Computed values

crystal & space group & system & functional & distance from the Ru atom to its nearest neighbour, Se (charge +2) [Å] & displacement of the Ru atom from the lattice site (charge +2) [Å] & distance from the Ru atom to its nearest neighbour, Se (charge +1) [Å] & displacement of the Ru atom from the lattice site (charge +1) [Å] & distance from the Ru atom to its nearest neighbour, Se (charge 0) [Å] & displacement of the Ru atom from the lattice site (charge 0) [Å] \\
\hline
MgZn$_7$Se$_8$ & F-43m, cubic & Ru$_{Zn}$, ordered compound, not a random alloy, Wyckoff site 4b, 4 × Se at d$_{avg}$ = 2.47 Å & DD-RSH-CAM & 2.35 & 0.04 & 2.39 & 0.07 & 2.56 & 0.01 \\